{"compound": "Bi₈Rh₈O₂₇", "space_group": "R3m, #160", "method": "r2SCAN", "formation energy [eV/atom]": -1.12}
{"compound": "(301)-oriented In₄PbBi₃ surface", "space_group": "I4/mcm, #140", "method": "r2SCAN+rVV10", "surface energy [J/m2]": 0.49}
{"compound": "TiTa₃", "space_group": "Cmmm, #65", "method": "r2SCAN", "volume [Å³/atom]": 17.9}
{"compound": "Ta₅Mo₁₁", "space_group": "P4/mmm, #123", "method": "r2SCAN", "density [g/cm³]": 12.50, "energy above competing phases [meV/atom]": 1, "cohesive energy [eV/atom]": 6.53, "states at Fermi level [per eV per atom]": 0.42}
{"compound": "HfMo₂Al₄", "space_group": "I4/mmm, #139", "method": "r2SCAN, from the Fermi surface", "mean plasma frequency [eV]": 3.29}
{"compound": "Sb3Te2Se2", "space_group": "C2/m", "method": "r2SCAN+rVV10", "density [g/cm³]": 6.05, "energy above competing phases [meV/atom]": 80, "cohesive energy [eV/atom]": 2.81, "states at Fermi level [per eV per atom]": 0.39}
{"compound": "Mg2NbN3", "space_group": "P21/c", "method": "r2SCAN", "bulk modulus [GPa]": 169}
{"compound": "Sr₂Bi₂Se₅", "space_group": "P-3m1, #164", "method": "r2SCAN+rVV10", "density [g/cm³]": 6.15, "energy above competing phases [meV/atom]": 36, "cohesive energy [eV/atom]": 3.77}
{"compound": "pyrochlore gadolinium hafnate", "method": "r2SCAN", "density [g/cm³]": 8.90, "energy above competing phases [meV/atom]": -1, "cohesive energy [eV/atom]": 7.49}
{"compound": "CaHfN₂", "space_group": "R-3m, #166", "method": "the study of doping limits (r2SCAN, against HSE06's band edges)", "n-type doping limit below the conduction-band bottom [eV]": -1.34, "p-type doping limit above the valence-band top [eV]": 0.42, "lower doping limit [eV]": -1.34}
{"compound": "Sr₅Ga₆O₁₄", "space_group": "P2₁/c, #14", "system": "point defect Bi_Sr", "method": "r2SCAN, against HSE06's band edges", "defect's donor level, below the conduction-band bottom [eV]": 0.84, "defect's acceptor level, above the valence-band top [eV]": 4.02, "defect's deepest level, from the nearer band edge [eV]": 0.84}
{"compound": "SbSe", "space_group": "P-3m1, #164", "method": "r2SCAN+rVV10", "magnetic moment [μB/atom]": 0.00}
{"compound": "(10-10)-oriented SrPd₃In₂ surface", "space_group": "P6/mmm, #191", "method": "r2SCAN+rVV10", "surface energy [J/m2]": 1.26}
{"compound": "Hf2AsTe2", "space_group": "R-3m", "system": "(0001) surface", "method": "PBEsol", "surface energy [J/m2]": 0.07}
{"compound": "CaFe₂Si₂", "space_group": "I4/mmm, #139", "method": "r2SCAN", "formation energy [eV/atom]": -0.35}
{"compound": "Zr₁₅VO₃₂", "space_group": "P1, #1", "method": "r2SCAN0", "calculated band gap [eV]": 4.14}
{"compound": "Ca₂PN₃", "space_group": "Cmce, #64", "method": "an optimally tuned hybrid", "calculated band gap [eV]": 4.41}
{"compound": "Ti2CrPd", "space_group": "Fm-3m", "method": "r2SCAN", "shear modulus [GPa]": 63, "Young's modulus [GPa]": 169}
{"compound": "Ti3N", "space_group": "R-3c", "system": "(0001) surface, slab: large", "method": "RPBE", "adsorption energy of CO by RPBE [eV]": -2.963}
{"compound": "BaSi2B2O8", "space_group": "Pnma", "method": "r2SCAN", "formation energy [eV/atom]": -3.00}
{"compound": "tetraindium triselenide", "space_group": "Pnnm, #58", "method": "r2SCAN", "bulk modulus [GPa]": 28}
{"compound": "(112)-oriented ScPtCu₂ surface", "space_group": "I4/mmm, #139", "method": "r2SCAN", "work function [eV]": 4.20}
{"compound": "(0001)-oriented FeAs₂O₆ surface", "space_group": "P-31m, #162", "system": "slab: large", "method": "the study of adsorption in HSE06+D4 (starting from r2SCAN's structures)", "adsorption energy of OH by HSE06+D4 [eV]": -0.08}
{"compound": "Th7Co3", "space_group": "P63mc", "method": "r2SCAN", "magnetic moment [μB/atom]": 0.00}
{"compound": "Bi₂Mg₄O₉", "space_group": "P-3c1, #165", "system": "point defect Li_Mg", "method": "r2SCAN, against HSE06's band edges", "defect's donor level, below the conduction-band bottom [eV]": 1.79, "defect's deepest level, from the nearer band edge [eV]": 1.08, "dopant acceptor level above the valence-band top [eV]": 1.08}
{"compound": "Ca2LuNbO6", "space_group": "P21/c", "system": "(111) surface", "method": "r2SCAN", "surface energy [J/m2]": 1.29}
{"compound": "(100)-oriented SrCaTiNbO₆ surface", "space_group": "F-43m, #216", "method": "r2SCAN+rVV10", "surface energy [J/m2]": 1.41}
{"compound": "CdIn₂GeN₄", "space_group": "Pmn2₁, #31", "method": "r2SCAN+rVV10", "density [g/cm³]": 6.87, "energy above competing phases [meV/atom]": -3, "cohesive energy [eV/atom]": 3.89}
{"compound": "tetragonal strontium hafnium oxide", "space_group": "I4/mcm, #140", "method": "r2SCAN", "electronic permittivity by r2SCAN": 4.09}
{"compound": "In₃Al₈BP₁₂", "space_group": "P1, #1", "method": "r2SCAN", "magnetic moment [μB/atom]": 0.00}
{"compound": "(100)-oriented Cd₂SnGeP₄ surface", "space_group": "I-4, #82", "method": "r2SCAN+rVV10", "surface energy [J/m2]": 0.93}
{"compound": "V₂Cr₂C₃", "space_group": "Cmcm, #63", "method": "r2SCAN", "density [g/cm³]": 6.12, "energy above competing phases [meV/atom]": 81, "cohesive energy [eV/atom]": 5.86, "states at Fermi level [per eV per atom]": 0.52}